Calculated properties

| formula | case | functional | remark | E_ad (negative = bound) [eV] | E_ads − E_ads(clean surface), positive if weaker [eV] |
|---|---|---|---|---|---|
| BH3* on Cl-precovered Mo(321), 7.2 Cl nm⁻² | cell cross-section 1.11 nm^2 | RPBE//rev-vdW-DF2 | the same calculation in rev-vdW-DF2 missed its lab check on clean surfaces; the layer rearranges into a higher form than its reference, and a lower one may exist | -1.50 | 0.79 |